r²SCAN+rVV10 gives InAlNbTe₅ [P2₁] a density of 5.44 g/cm³, an energy above competing phases of 23 meV/atom and a cohesive energy of 3.69 eV/atom. r²SCAN predicts that Hf₂FeAl₃ [P6₃/mmc] has a magnetic moment of 0.00 μB per atom. r²SCAN predicts that ZrNb₂MoAs₄ [Pm] has a shear modulus of 75 GPa and a Young's modulus of 191 GPa. r²SCAN gives the (120) surface of orthorhombic BeSiN2 [Pna21] an ionization energy of 5.74 eV. r²SCAN gives Ag₃B₂ [P-3] a volume of 13.2 Å³ per atom. the RPA on two polymorphs predicts that hexagonal BiPO₄ [P3₁21] has a correction by the RPA to the energy above the start of 0.0 meV per atom, an energy above the start by the RPA of 0.0 meV per atom and a lowering by the RPA of the energy above the start of 0.0 meV per atom. r²SCAN predicts that Ni3Mo2N4 [P2/m] has a density of 8.09 g/cm³, an energy above competing phases of 31 meV/atom, a cohesive energy of 5.19 eV/atom and a states at Fermi level of 0.25 per eV per atom. r²SCAN predicts that Ca₃Sn₃O₄ [P-3m1] has a density of 4.93 g/cm³, a cohesive energy of 4.85 eV/atom and a states at Fermi level of 0.21 per eV per atom. r²SCAN gives GaRuO₃ [P2₁/c] a formation energy of -1.49 eV per atom. r²SCAN gives Au3IrOF4 [P-1] a magnetic moment of 0.00 μB per atom. GGA-PBEsol predicts that LiSi2B [P42/nmc] has a shear modulus of 86.2 GPa and a Young's modulus of 204 GPa. PET-OMat, harmonic, on a structure that the potential relaxed and DFT didn't gives SrMn3HfN5 [P4/nmm] a lowest optical phonon at Γ (negative if imaginary) by a learned potential of 16 cm⁻¹, a highest phonon at Γ without the LO shift by a learned potential of 729 cm⁻¹, a lowest phonon among the waves that double the cell (negative if imaginary) by a learned potential of 8 cm⁻¹, a most imaginary phonon (negative, or 0 if there is none) by a learned potential of 0 cm⁻¹, a top of the phonon spectrum by a learned potential of 755 cm⁻¹ and a mean phonon frequency by a learned potential of 318 cm⁻¹. r²SCAN gives TcAg₂Zn [P-3m1] a formation energy of -0.01 eV per atom. r²SCAN with independent particles and HSE06's gap, where absorption reaches 1 per μm gives Cs₄Sb₂IBrCl₁₀ [Cmmm] (gap: HSE06, wavelength: 1550, thickness: 500) (remark: by direct transitions alone, 0.31 eV above the indirect gap) a photon energy at which absorption reaches 1 per μm of 0.77 eV. r²SCAN gives NdZr₃Ta₂ [Cmcm] a density of 9.37 g/cm³, an energy above competing phases of 75 meV/atom and a states at Fermi level of 1.06 per eV per atom. r²SCAN gives BaBiS₂F [P4/nmm] an electronic permittivity by r2SCAN of 9.81. r²SCAN+rVV10 predicts that BiAuHfTe₄ [Cm] (without spin polarization) has a formation energy of -0.46 eV per atom. r²SCAN+rVV10 predicts that the (010) surface plane of K₂V₂S₅ [C2/c] has a surface energy of 0.26 J/m². HSE gives Na₂Mn₃SiO₆ [P31m] a formation energy of -2.17 eV per atom. r²SCAN+rVV10 gives Y₃BiO₆ [Ia-3] a magnetic moment of 0.00 μB per atom. r²SCAN+rVV10 gives LaGeO2(PO4) [P-1] a volume of 12.2 Å³ per atom. r²SCAN+rVV10 gives Al₂TiS₄ [Pmmn] a states at Fermi level of 0.13 per eV per atom. r²SCAN predicts that the (210) surface plane of TaNiB [Pnma] (without spin polarization) has a work function of 4.62 eV. r²SCAN predicts that Ba₂La₂NbAs₅ [P2₁/m] has a volume of 31.1 Å³ per atom.